Simulation summary

Crystal & Space group & Method & Adsorption energy of intact CH₄ from a machine-learned potential, with geometries optimized by the same potential [eV] \\
\hline
A15 trivanadium silicide (100) surface & No. 223 & PET-MAD & -0.48 \\